Simulation summary

Calculations on KCaP (space group P4/nmm) with r2SCAN yield a shear modulus of elasticity of 12 GPa and a Young's modulus of 32 GPa.
Calculations on Zn2Ge2AsP3 (space group C2) with r2SCAN yield a shear modulus of elasticity of 52 GPa and a Young's modulus of 129 GPa.
Calculations on TiNi2Rh (space group P4/mmm) with r2SCAN yield a shear modulus of elasticity of 114 GPa and a Young's modulus of 292 GPa.
With r2SCAN, we obtain for Hf2TiN3 (space group I4/mmm) a shear modulus of elasticity of 170 GPa and a Young's modulus of 422 GPa.
With r2SCAN, we obtain for Nb2Se2S (space group P21/m) a shear modulus of elasticity of 43 GPa and a Young's modulus of 108 GPa.
Calculations on CaIr3Si2 (space group Imma) with r2SCAN yield a shear modulus of elasticity of 101 GPa and a Young's modulus of 259 GPa.
With r2SCAN, we obtain for Ta6Fe16Ge7 (space group Fm-3m) a shear modulus of elasticity of 65 GPa and a Young's modulus of 173 GPa.
With r2SCAN, we obtain for Ti6ON (space group P-31c) a shear modulus of elasticity of 102 GPa and a Young's modulus of 254 GPa.
When LiTaO3 (R3c) is measured, the Young's modulus is 200 GPa (approximate value). When LiTaO3 (trigonal, R3c) is measured, the shear modulus is 92.02 GPa (298 K, Hill average of single-crystal elastic constants). Calculations on LiTaO3 (space group R-3c) with r2SCAN+U yield a shear modulus of elasticity of 112 GPa and a Young's modulus of 273 GPa.
With r2SCAN, we obtain for Cu3TaTe4 (space group P-43m) a shear modulus of elasticity of 23 GPa and a Young's modulus of 57 GPa.
With r2SCAN, we obtain for KNa2PS4 (space group I-42m) a shear modulus of elasticity of 8 GPa and a Young's modulus of 21.7 GPa.
With r2SCAN, we obtain for CuZn2AlSe4 (space group I-42m) a shear modulus of elasticity of 31 GPa and a Young's modulus of 80 GPa.
With r2SCAN, we obtain for AgTiF6 (space group P-1) a shear modulus of elasticity of 14 GPa and a Young's modulus of 35 GPa.
Calculations on CuGePSe (space group R3m) with r2SCAN yield a shear modulus of elasticity of 35 GPa and a Young's modulus of 91 GPa.
With r2SCAN, we obtain for beta-GaAlO3 a shear modulus of elasticity of 96 GPa and a Young's modulus of 246 GPa.
Calculations on MgInGaTe4 (space group I-4) with r2SCAN+rVV10 yield a shear modulus of elasticity of 16 GPa and a Young's modulus of 42 GPa.